Calculated properties

protactinium iridium germanide (PaIrGe) in Pnma, no. 62 was studied in DFT (r2SCAN), where its ρ_calc equals 14.37 g cm⁻³, its decomposition energy ΔEd (compound minus competing phases) equals -117 meV atom⁻¹, its E_coh equals 6.70 eV/atom and its total density of states (TDOS) at EF equals 0.29 per eV per atom.
HoTiSi in P4/nmm was studied in DFT-PBE, where its ρ_calc equals 6.55 g cm⁻³, its decomposition energy ΔEd (compound minus competing phases) equals -2 meV atom⁻¹ and its total density of states (TDOS) at EF equals 0.90 per eV per atom.
Within DFT (r2SCAN), Li3Lu3SnGe2 in P-62m is found to have a ρ_calc of 7.53 g cm⁻³, a decomposition energy ΔEd (compound minus competing phases) of -13 meV atom⁻¹, an E_coh of 3.94 eV/atom and a total density of states (TDOS) at EF of 0.09 per eV per atom.
Within DFT-PBE, titanium tetrabromide in P2/c, no. 13 (NM calculation) is found to have a ρ_calc of 3.20 g cm⁻³ and an E_coh of 3.35 eV/atom. As measured, TiBr4 (Pa-3) has a cohesive energy of 3.13 eV per atom (heats of formation). As measured, TiBr4 (β, Pa-3) has a density of 3.37 g/cm³ (298 K).
beta-silver(I) iodide was studied in r2SCAN+D4, where its ρ_calc equals 5.58 g cm⁻³ and its decomposition energy ΔEd (compound minus competing phases) equals 9 meV atom⁻¹. Measurements on AgI (P63mc) find a density of 5.67 g/cm³ (β, wurtzite).
C1 Cs4 N2 Pt1 in P4/mmm, no. 123 (NM calculation) was studied in DFT (r2SCAN), where its ρ_calc equals 5.36 g cm⁻³ and its E_coh equals 3.53 eV/atom.
Within r2SCAN+rVV10, SnClF3 in P4/nmm is found to have a ρ_calc of 3.88 g cm⁻³, a decomposition energy ΔEd (compound minus competing phases) of 2 meV atom⁻¹ and an E_coh of 3.80 eV/atom.
Within DFT (r2SCAN), sodium lithium magnesium fluoride (NaLi2MgF5) in Cmcm, no. 63 is found to have a ρ_calc of 2.87 g cm⁻³ and an E_coh of 4.45 eV/atom.
Within r2SCAN+rVV10, zirconium tin sulfide (Zr2SnS6) in P-3m1, no. 164 is found to have a ρ_calc of 3.98 g cm⁻³ and an E_coh of 5.14 eV/atom.
KNaPd2S4 in P21/m was studied in r2SCAN+rVV10, where its ρ_calc equals 4.00 g cm⁻³ and its E_coh equals 3.67 eV/atom.
rhodium niobium iodide (RhNbI7) in C2/m, no. 12 was studied in r2SCAN+rVV10, where its ρ_calc equals 5.97 g cm⁻³, its decomposition energy ΔEd (compound minus competing phases) equals 45 meV atom⁻¹ and its E_coh equals 2.96 eV/atom.
beta-tellurium monoiodide was studied in r2SCAN+rVV10, where its ρ_calc equals 5.46 g cm⁻³, its decomposition energy ΔEd (compound minus competing phases) equals -4 meV atom⁻¹ and its E_coh equals 2.07 eV/atom. In the lab, TeI (C2/m) shows a density of 5.56 g/cm³ (β, single crystal, X-ray density, X-ray diffraction).